Simulation summary

| crystal | case | theory | remark | ¹¹⁵In quadrupole coupling C_Q (eQV_zz/h) [MHz] | asymmetry parameter η of the electric field gradient tensor |
|---|---|---|---|---|---|
| InGaZnO₄ in a low-density amorphous state at 5.24 g/cm³ | In atom (bonded to 5 O; 3.09 Å from the defect) at interstitial H (charge -1; as H on metal; nearest metals Zn at 1.6 Å, Zn at 2.6 Å, Ga at 2.7 Å, Zn at 3.1 Å and In at 3.1 Å) | r²SCAN | such values missed their lab check, which had only other elements; a learned potential made the glass; usually not the lowest form at this charge | 165 | 0.75 |